Calculated properties

According to v2-sregTM, a V_Sn^0 center in SnCd3Se4 (#123) (supercell of 32 atoms) has a DOS near EF (about ±0.4 eV) of 0.150 states/eV per atom.

According to DFT (LDA), AgSbTe (#12) has a DOS near EF (about ±0.4 eV) of 0.324 states/eV per atom.

According to hybrid DFT (HSE06), a V_Au^0 center (8-fold site) in In2Au4Sb (#11) (supercell of 28 atoms) has a DOS near EF (about ±0.4 eV) of 0.353 states/eV per atom.

According to MVS, a V_Cu^0 center (4-fold site) in AlGa4Cu3La2 (#115) (supercell of 30 atoms) has a DOS near EF (about ±0.4 eV) of 0.434 states/eV per atom.

According to DFT (LDA), a Ta_Ni center (14-fold site) in Ni4Ti3 (#148) (1 out of 16) has a DOS near EF (about ±0.4 eV) of 0.931 states/eV per atom.

At the DFT (PBEsol) level, an Y_Ga^0 center in Ga4Pd8Y (#12) (supercell of 26 atoms) shows a DOS near EF (about ±0.4 eV) of 0.391 states/eV per atom.

At the DFT (r2SCAN) level, a Ru_Ni^0 center (12-fold site) in SnAl3Ni4RuLa6 (#187) (supercell of 30 atoms) (remark: doubtful: the average over energy may be far from the value at the Fermi level itself, and can even change the other way) shows a DOS near EF (about ±0.4 eV) of 0.837 states/eV per atom.

According to BEEF-vdW, a Zr_Ta center (site 2 of 3) in Mo4Ta3Ti (#123) (1 out of 12) has a DOS near EF (about ±0.4 eV) of 1.112 states/eV per atom.

At the DFT (r2SCAN) level, an Al_Rh^0 center (site 1 of 2) in Al16Rh7Ti6 (#225) (supercell of 29 atoms) shows a DOS near EF (about ±0.4 eV) of 0.349 states/eV per atom.

At the r2SCAN+rVV10 level, NaBa2Ta3O9 (P-3m1) shows a DOS near EF (about ±0.4 eV) of 0.194 states/eV per atom.

At the r2SCAN+rVV10 level, a Mg_Mn center in Ir7Mn4Ge6 (#229) (1 out of 8) (remark: not the ground state) shows a DOS near EF (about ±0.4 eV) of 0.423 states/eV per atom, a spin polarization near the Fermi level of 27.62 %, a total spin moment per cell of 32.36 μB and a maximum spin magnetic moment on a single atom of 4.252 μB.

At the DFT (PBEsol) level, Rh7Ir (#225) shows a DOS near EF (about ±0.4 eV) of 1.304 states/eV per atom.

At the hybrid DFT (HSE06) level, Cu substituting for Ag in Ca2AgGa3Ge4 (P-4m2) (16.7% Cu) (remark: doubtful: the cells may differ in a second way, such as a distortion that only some of them made, so their differences needn't come from the stated change) shows a DOS near EF (about ±0.4 eV) of 0.207 states/eV per atom.

According to vdW-DF-cx, Bi substituting for Mo (3-fold site) in HfMoCN (P31m) (1 in 9) has a DOS near EF (about ±0.4 eV) of 0.325 states/eV per atom.

At the DFT (PBEsol) level, a Ta_Ti center (site 2 of 2) in GaTi8C4 (#12) (1 out of 16) (remark: doubtful: it relaxed to a cell whose proportions differ from the given one's by over 8%) shows a DOS near EF (about ±0.4 eV) of 0.581 states/eV per atom.

According to DFT (PBEsol), a neutral Ge vacancy (site 6 of 10) in Ge10Si5C (Pm) (64-atom cell) has a DOS near EF (about ±0.4 eV) of 0.151 states/eV per atom.